Calculated properties

substitutional Ti on the Ni site in amorphous Ni50Ta50, averaged over sites; PBEsol on r2SCAN geometries (remark: the same calculation in r2SCAN missed its lab check; a learned potential made the glass; some hops end in hardly any well; only 1 site gave a value; sites were chosen for an easy hop of the host's atom); vacancy-hop activation energy relative to Ni self-diffusion (migration barrier difference minus binding energy) 0.57 eV